We ran BLYP+D3(BJ) on LiB3S5 in P1 and found that its CBM effective mass is 1.25 m_e.

When BeZnGe2As4 in I-42m, tetragonal is calculated with optPBE-vdW, the formation energy is -0.2 eV/atom.

We ran optB88-vdW on Zn8Sn in I4/mmm, tetragonal (lattice parameters set to Cu8Sn values) and found that its electronic density of states near the Fermi level (within about 0.2 eV) is 0.250 states/eV per atom.

We ran PET-OMat-S (machine-learned potential) on ErNiAs in F-43m, cubic and found that its lowest Γ-point phonon frequency excluding acoustic modes (imaginary reported as negative) is 172.7 1/cm.